Computed values

[DD-r²SCAN] c-indium oxide, Bi substituting for In, In sublattice position coordinated by 6 O atoms, mean separation 2.19 Å, total spin magnetization 1 μB (charge state +1), 0 μB (charge state 0) (remark: such barriers missed their lab check, and real ones can be far lower): Marcus capture barrier (electron capture at charge +1) = 0.08 eV
[LAK on r²SCAN geometries] a-Ga-Zn-O (cation ratio Ga:Zn = 5:1), O atom (bonded to 3 Ga; 2.81 Å from the defect) at an O vacancy (charge 0; the missing O was bonded to 3 Ga; nearest metals Ga at 1.5 Å, Ga at 1.6 Å, Ga at 2.2 Å, Ga at 3.4 Å and Ga at 3.7 Å) (remark: such values missed their lab check; a learned potential made the glass): quadrupole coupling C_Q of ¹⁷O = 4.13 MHz
[ωB97X-D3(BJ)] gaseous Ir(SiH3)(CO)3⁺, doublet, cation of: tricarbonyl(silyl)iridium: zero-point energy = 1.373 eV
[PBEsol (partly with r²SCAN force constants) + T-matrix and Boltzmann transport] zinc-blende GaP (F-43m), F on P's site, neutral, F relaxed off the site, like an interstitial beside a vacancy, 1e20 defects/cm³ (remark: the same calculation in r2SCAN missed its lab check; rough, as an atom is too loosely held to be harmonic): reduction of the lattice thermal conductivity at 300 K = 70 %, added thermal resistivity at 300 K = 24 m K/kW
[RPBE] Si_Al at the (211) twin boundary in θ-CuAl₂, one segregated atom for every 0.74 nm² of boundary (remark: not checked against measurements): segregation energy from a substitutional site in bulk CuAl2 (negative if bound) (most stable site) = -0.08 eV
[r²SCAN] a-In-Zn-O (cation ratio In:Zn = 1:5), In atom (neighbours O at 2.04, 2.10, 2.17 and 2.33 Å; H at 1.80 and 2.35 Å; nearest metal Zn at 2.98 Å; 1.8 Å from the defect) at an O vacancy holding two H (charge 0; as two H on metals; the missing O was bonded to 3 In; nearest metals In at 2.0 Å, In at 2.3 Å, In at 2.8 Å, Zn at 3.5 Å and Zn at 3.6 Å) (remark: such values missed their lab check, which had only other elements; a learned potential made the glass): quadrupole coupling C_Q of ¹¹⁵In = 376 MHz, field-gradient asymmetry η = 0.36
[PBE0-D3(BJ)] gaseous La(NiPr2)3: La-N distance (centre to ligand) = 2.326 Å, intrinsic atomic orbital charge on the central La = 1.09 e, Bader charge on the central La = 2.05 e
[r²SCAN-D4/SMD//B3LYP-D4] aqueous cleavage of the Si-O bond of Si(OH)3-OAl(OH)3⁻ (a cluster model of a silicate of Al) by acid hydrolysis with H3O⁺, associative pathway, 3 additional explicit waters, etchant concentration 1 mol/L (remark: this method missed its lab check; includes the metal's uptake of water; the metal may hold too few waters; forms with a further bridge, which can be much lower, were left out): Gibbs energy of the reactant complex relative to the separated reactants (25 °C) = -29.5 kJ/mol, Gibbs energy of the first intermediate relative to the separated reactants (adduct, 25 °C) = 40.9 kJ/mol, Gibbs energy of the second transition state relative to the separated reactants (2 H transfers, 25 °C) = 49.6 kJ/mol, Gibbs energy of the second intermediate relative to the separated reactants (adduct, 25 °C) = 41.3 kJ/mol, Gibbs energy of the product complex relative to the separated reactants (25 °C) = -4.4 kJ/mol
[rev-vdW-DF2] the reaction Co(CH3)Cl* → CoCl* + CH3* on Co(0001): Co-C distance in the transition state (breaking bond) = 2.66 Å, magnitude of the transition state's imaginary frequency (rigid slab) = 205 cm-1, net Bader charge on the adsorbate in the transition state = -0.52 e, zero-point correction to the forward barrier = -0.04 eV
[r²SCAN+rVV10] tetragonal (P42/nmc) Hf0.5Zr0.5O2 with Be on 3.12% of the cation sites and compensating vacancies on 1.56% of the O sites, clamped to the polar phase's (001) plane at 0% biaxial strain, in its own lowest orientation, one quasi-random Zr16Hf15BeO63 cell (remark: not checked against measurements; the tetragonal cell is distorted, and is tetragonal only on average): mean optical permittivity = 4.82
[one-shot HSE06 on r²SCAN+rVV10 orbitals and geometries] a free-standing (010) film of 6 cation layers cut from antipolar orthorhombic (Pbca) Hf0.5Zr0.5O2, indexed on a 10.0 × 5.2 × 5.1 Å cell, Hf and Zr in alternate planes, with 5 H2O taken up on each face per 51 Å² cell (remark: not checked against measurements; some molecules are loosely bound and turn easily; sensitive to the arrangement of H): change in ionisation energy from the bare film (from the bulk band edge, mean of both faces) = -2.70 eV
[r²SCAN with semicore states] a-In–Ga–Zn–O with cation ratio In:Ga:Zn = 1:2:1, O atom (bonded to 3 In and 1 Ga at 2.04 to 2.22 Å), melt-quench model no. 4, without defects (remark: such values missed their lab check; a learned potential made the glass): quadrupole coupling C_Q of ¹⁷O = 1.42 MHz